Calculated properties

InGaZnO4 (P2/m), Hf on In's site next to Li on Zn's site, Ga and Zn ordered in rows, charge +1, spin 1/2, on the In site with 6 O at a mean 2.19 Å, about C1 symmetry, nucleus: Zn with 4 O at 1.93 to 1.98 Å, 2.52 Å from the atom with the most spin | r²SCAN on HSE06 geometries (remark: the isotropic part lacks core polarization) | isotropic hyperfine coupling constant of ⁶⁷Zn -18.5 MHz | ⁶⁷Zn anisotropic hyperfine constant b (A∥ = a + 2b) 3.36 MHz